Simulation summary

## monoclinic TiLi2O3 (010) (space group C2/c), d_slab = 12.8 Å
r2SCAN results
electron affinity: 4.32 eV

## monoclinic Cr2Mg2O7 (110) (space group C2/m), d_slab = 14.8 Å
PBEsol results
electron affinity: 4.53 eV